{"compound": "Pt(111), with a quarter layer of O in fcc hollows (2×2)", "system": "surface O atom (bonded to Pt, and to Ru of the adsorbate; 0.9 Å above the adsorbate-free surface's top heavy atom) beside the adsorbed product of the step RuCp2 → Ru(C5H5)* + C5H5*, coverage 0.94 per nm²", "method": "r2SCAN+rVV10", "remark": "the program warned about the relaxation's electronic state; the product may have lower forms", "bond distance R(O–Pt) [Å]": 1.98, "O–Ru bond length to the adsorbate [Å]": 1.80}